[HSE06 hybrid DFT] diamond cubic Si [No. 227], Sb–C defect pair (Sb_Si–C_i), charge 0, spin 1/2, about Cs symmetry, nucleus: Si with 3 Si at 2.35 to 2.37 Å and 1 Sb at 2.66 Å, 5.86 Å from the atom with the most spin: net spin within the atom's Voronoi cell = 0.095 electrons, s contribution to the site's PAW-sphere spin magnetisation = 0.011 electrons, integrated p spin density inside the atomic PAW sphere = 0.034 electrons